1. (001)-oriented Cu2MgSiTe4 surface [I-42m]: DFT-r2SCAN (remark: may be polar) E_surf 0.86 J m⁻²
2. ordered Mg0.25Zn0.75Se [I-42m]: evGW0 calculated band gap E_g 3.37 eV
3. (010)-oriented Ag4CdSi2S7 surface [Cc]: DFT-r2SCAN (remark: perhaps lowered by a distortion) E_surf 0.47 J m⁻²
4. Sr3Zr2O7 (strontium zirconium oxide) [I4/mmm]: DD-r2SCANH with spin-orbit coupling calculated band gap E_g 5.90 eV
5. V2O3(OH)2 [C2/m]: r2SCAN+rVV10 rigidity modulus 32 GPa, Young's modulus 84 GPa
6. K2AgAs (potassium silver arsenide) [Cmcm]: DFT-r2SCAN magnetic moment 0.00 μ_B/atom
7. γ-Fe2WO6: DFT-HSE06 calculated band gap E_g 3.03 eV
8. LaCu4Zn8 [I4/mmm], interstitial H: DFT-r2SCAN binding energy E_b of one inserted H atom -0.03 eV, volume change on inserting one H atom 2.0 Å³, change in total cell magnetisation on addition of one hydrogen atom 0.00 μB
9. Ta2Mn3Si (tantalum manganese silicide) [P63/mmc]: DFT-r2SCAN maximum on-site magnetic moment 2.00 μB, magnetization 0.00 T, spin polarization ratio at the Fermi energy (absolute value) 0.00 %, FM stabilisation energy against the most favourable competing order -19 meV per magnetic atom
10. wurtzite-stannite Cu2CdSiS4: DFT-HSE06 lowest E_f (antisite pair) 0.40 eV
11. Tb5Se4 [R-3m]: r2SCAN+rVV10 rigidity modulus 31 GPa, Young's modulus 82 GPa
12. Ca7PdSn16O32 [Cm]: DFT-r2SCAN heat of formation -1.97 eV/atom